vacancy on an O site in a stack of m-ZrO$_2$(010) with TiN(001) electrodes on both sides, within the monoclinic ZrO$_2$ layer, d = 7.2 Å from the electrode's outermost plane, interface 1, 3 Zr neighbours, 9.2×10¹³ cm^-2 by LAK (remark: one site in one model; includes a wider rearrangement of the stack; not checked against measurements) -> scavenging energy to move this site's O into the electrode (negative if favourable) (on an inner site of the electrode's N in its middle plane, which is pushed towards the interface or into it) 7.44 eV